{"formula": "SnSiO4", "sg": "P2", "case": "-1% uniaxial strain along [010]", "xc": "rigid-ion Morse (force field)", "volume per atom [Å³/atom]": 15}